First-principles data

Task: estimate the r2SCAN+rVV10 result for the etch step (*O)3Si(SH) + HF(g) → (*O)2SiF(SH) + *OH (HF breaking the Si-O back bond) on α-cristobalite SiO2(101) with 4.9 single silanols per nm² (1.63 nm² cell) (remark: charges from the smooth valence density).
Answer: combined Bader charge of the atoms originally in the gas phase, with the products still adsorbed -0.14 e